Simulation summary

| compound | symmetry | theory | result | expt. |
|---|---|---|---|---|
| rhombohedral V3TiLi2O8 | #166 | DFT (r2SCAN) | ρ 4.03 g/cm3; E_compound − E_competing phases 9 meV/atom; crystal binding energy relative to isolated atoms 5.94 eV/atom | - |
| hexagonal ZnGdSi | #187 | DFT (r2SCAN) | ρ 6.93 g/cm3; E_compound − E_competing phases 6 meV/atom; crystal binding energy relative to isolated atoms 4.07 eV/atom; total density of states (TDOS) at E_F 0.40 per eV per atom | - |
| cubic MnO (manganous oxide) | #205 | DFT (r2SCAN) | ρ 5.08 g/cm3; E_compound − E_competing phases 74 meV/atom; crystal binding energy relative to isolated atoms 4.86 eV/atom | MnO (Fm-3m): cohesive energy = 219 kcal/mol (six-coordinate structure); MnO (manganosite, Fm-3m): density = 5.4 g/cm³ |
| tetragonal Al2CaSe4 | #97 | r2SCAN+rVV10 | ρ 3.91 g/cm3; crystal binding energy relative to isolated atoms 4.30 eV/atom | - |
| Sb2O3 | Pnma | DFT (PBE) | ρ 4.97 g/cm3; E_compound − E_competing phases 91 meV/atom; crystal binding energy relative to isolated atoms 4.14 eV/atom | Sb2O3 (orthorhombic, Pccn): density = 5.7 g/cm³ (approximate); Sb2O3 (phase not stated): cohesive energy = 4.0547 eV per atom (0 K) |
| orthorhombic TlI7 | #18 | r2SCAN+rVV10 | ρ 5.50 g/cm3; crystal binding energy relative to isolated atoms 1.74 eV/atom | - |
| rhombohedral MoCu3La4O12 | #160 | DFT (r2SCAN) | ρ 5.70 g/cm3; E_compound − E_competing phases 80 meV/atom; crystal binding energy relative to isolated atoms 5.87 eV/atom | - |
| MoCl4 | C2/m | r2SCAN+rVV10 | ρ 3.44 g/cm3; E_compound − E_competing phases 9 meV/atom; crystal binding energy relative to isolated atoms 3.41 eV/atom; total density of states (TDOS) at E_F 0.37 per eV per atom | MoCl4 (phase not stated): density = 3.192 g/cm³, cohesive energy = 3.37 eV per atom (heats of formation) |